Calculated properties

r2SCAN+rVV10 predicts that Tl<sub>2</sub>NpI<sub>2</sub>Br<sub>4</sub> in C2/m, no. 12 has a sizes of spin moments (with spin-orbit coupling, Np) of 2.84 μB.
r2SCAN+rVV10 gives CmBr<sub>3</sub>·6H<sub>2</sub>O in P2/c, no. 13 a sizes of spin moments (with spin-orbit coupling, Cm) of 6.33 μB and a net spin moment (with spin-orbit coupling) of 6.84 μB per formula unit.
r2SCAN+rVV10 gives KNaPaCl<sub>6</sub> in P-31c, no. 163 a sizes of spin moments (with spin-orbit coupling, Pa) of 0.86 μB and a net spin moment (with spin-orbit coupling) of 0.93 μB per formula unit.
r2SCAN+rVV10 predicts that Rb2CeAcTe4 in P2/m has a sizes of spin moments (with spin-orbit coupling, Ce) of 1.04 μB.
r2SCAN+rVV10 predicts that Na<sub>2</sub>LaPuSe<sub>4</sub> in P2/m, no. 10 has a sizes of spin moments (with spin-orbit coupling, Pu) of 4.64 μB.
r²SCAN gives MnRhTe in F-43m, no. 216 a sizes of spin moments (with spin-orbit coupling, Mn) of 4.05 μB and a net spin moment (with spin-orbit coupling) of 4.11 μB per formula unit.
r2SCAN+U+rVV10 gives Fr<sub>2</sub>NiBr<sub>5</sub> in I4mm, no. 107 a sizes of spin moments (with spin-orbit coupling, Ni) of 1.27 μB and a net spin moment (with spin-orbit coupling) of 1.01 μB per formula unit.
r2SCAN+U predicts that Ba<sub>2</sub>Ni<sub>3</sub>Fe<sub>8</sub>Sb<sub>2</sub>O<sub>22</sub> in C2/m, no. 12 has a sizes of spin moments (with spin-orbit coupling, Ni) of 1.61 μB and a net spin moment (with spin-orbit coupling) of 17.99 μB per formula unit.
r²SCAN gives CaMg<sub>2</sub>NpO<sub>6</sub> in R3, no. 146 a sizes of spin moments (with spin-orbit coupling, Np) of 0.96 μB and a net spin moment (with spin-orbit coupling) of 0.95 μB per formula unit.
r2SCAN+U gives Li<sub>2</sub>PuMo<sub>2</sub>O<sub>10</sub> in P-1, no. 2 a sizes of spin moments (with spin-orbit coupling, Pu) of 1.53 μB and a net spin moment (with spin-orbit coupling) of 1.87 μB per formula unit.
r²SCAN predicts that BaZnPuO<sub>5</sub> in C2/c, no. 15 has a sizes of spin moments (with spin-orbit coupling, Pu) of 1.86 μB.
r2SCAN+U gives NiAuO<sub>2</sub> in R-3m, no. 166 a sizes of spin moments (with spin-orbit coupling, Ni) of 1.43 μB and a net spin moment (with spin-orbit coupling) of 1.27 μB per formula unit.
r2SCAN+rVV10 predicts that NaYbSe<sub>2</sub> in P6<sub>3</sub>/mmc, no. 194 has a sizes of spin moments (with spin-orbit coupling, Yb) of 0.59 μB.
r²SCAN predicts that SrScIrO<sub>6</sub> in P312, no. 149 has a sizes of spin moments (with spin-orbit coupling, Ir) of 0.72 μB and a net spin moment (with spin-orbit coupling) of 1.84 μB per formula unit.
r²SCAN gives NiPd<sub>2</sub>Pt<sub>5</sub> in I4/mmm, no. 139 a sizes of spin moments (with spin-orbit coupling, Ni) of 1.15 μB, a sizes of spin moments (with spin-orbit coupling, Pd) of 0.12 μB, a sizes of spin moments (with spin-orbit coupling, Pt) of 0.17 μB and a net spin moment (with spin-orbit coupling) of 2.16 μB per formula unit.
r²SCAN predicts that HfFeGe in Pnma has a sizes of spin moments (with spin-orbit coupling, Fe) of 2.43 μB and a net spin moment (with spin-orbit coupling) of 2.05 μB per formula unit.
r2SCAN+U predicts that InUCl<sub>4</sub> in C2/c, no. 15 has a sizes of spin moments (with spin-orbit coupling, U) of 2.60 μB and a net spin moment (with spin-orbit coupling) of 2.90 μB per formula unit.
r²SCAN gives Bi<sub>2</sub>PtIrO<sub>8</sub> in P2/m, no. 10 a sizes of spin moments (with spin-orbit coupling, Ir) of 0.47 μB.
r²SCAN gives NiIr<sub>2</sub>Cu in P4mm, no. 99 a sizes of spin moments (with spin-orbit coupling, Ni) of 0.44 μB and a net spin moment (with spin-orbit coupling) of 0.47 μB per formula unit.
r2SCAN+U gives Tl<sub>2</sub>NpTe<sub>2</sub>O<sub>8</sub> in P-1, no. 2 a sizes of spin moments (with spin-orbit coupling, Np) of 0.75 μB.
r2SCAN+U predicts that La<sub>3</sub>PuO<sub>7</sub> in Cmcm, no. 63 has a sizes of spin moments (with spin-orbit coupling, Pu) of 2.59 μB and a net spin moment (with spin-orbit coupling) of 2.84 μB per formula unit.
r²SCAN gives Mn<sub>2</sub>AuC in P6<sub>3</sub>/mmc, no. 194 a sizes of spin moments (with spin-orbit coupling, Mn) of 2.75 μB and a sizes of spin moments (with spin-orbit coupling, C) of 0.32 μB.
r2SCAN+U gives FrUI6 in C2 a sizes of spin moments (with spin-orbit coupling, U) of 1.40 μB.
r²SCAN predicts that AgBi<sub>2</sub>O<sub>4</sub> in P4/ncc, no. 130 has a sizes of spin moments (with spin-orbit coupling, Ag) of 0.39 μB.
r2SCAN+U predicts that CrPaGe2O8 in I-4m2 has a sizes of spin moments (with spin-orbit coupling, Cr) of 2.57 μB.
r²SCAN predicts that ZrTi<sub>2</sub>Sb<sub>3</sub> in Pmc2<sub>1</sub>, no. 26 has a sizes of spin moments (with spin-orbit coupling, Zr) of 0.27 μB, a sizes of spin moments (with spin-orbit coupling, Ti) of 0.88 μB and a net spin moment (with spin-orbit coupling) of 2.73 μB per formula unit.
r2SCAN+rVV10 gives Pu3Br3Cl4 in I-43d a sizes of spin moments (with spin-orbit coupling, Pu) of 5.12 μB and a net spin moment (with spin-orbit coupling) of 16.60 μB per formula unit.
r2SCAN+rVV10 predicts that LaCeAg<sub>2</sub>Sb<sub>4</sub> in P4mm, no. 99 has a sizes of spin moments (with spin-orbit coupling, Ce) of 0.83 μB and a net spin moment (with spin-orbit coupling) of 0.73 μB per formula unit.
r2SCAN+rVV10 predicts that PuI<sub>2</sub>Br<sub>6</sub> in C2/c, no. 15 has a sizes of spin moments (with spin-orbit coupling, Pu) of 3.84 μB and a net spin moment (with spin-orbit coupling) of 3.88 μB per formula unit.
r2SCAN+U+rVV10 gives TlBaFe<sub>2</sub>Cl<sub>8</sub> in C2/m, no. 12 a sizes of spin moments (with spin-orbit coupling, Fe) of 3.71 μB and a net spin moment (with spin-orbit coupling) of 9.00 μB per formula unit.
r²SCAN predicts that Hf2CoP2 in P63/mmc has a sizes of spin moments (with spin-orbit coupling, Co) of 0.69 μB.
r²SCAN predicts that LaCeMn<sub>2</sub>Sb<sub>2</sub>O<sub>2</sub> in P4mm, no. 99 has a sizes of spin moments (with spin-orbit coupling, Ce) of 0.91 μB, a sizes of spin moments (with spin-orbit coupling, Mn) of 4.06 μB and a net spin moment (with spin-orbit coupling) of 0.99 μB per formula unit.